First-principles data

- Sr3MgSi8(0001) (R32): DFT (r2SCAN) vacuum work function 4.06 eV
- Ta2O2(Se2O5)(SeO3)2 (Pc): r2SCAN+rVV10 theoretical density 5.56 g/cc, ΔE vs. competing phases 7 meV atom⁻¹, cohesion energy 5.04 eV per atom